According to DFT (r2SCAN), YInN2 (space group P3m1) has a density ρ of 6.27 g/cm³, an energy relative to the most stable decomposition products of 104 meV per atom and a cohesion energy of 4.95 eV/atom.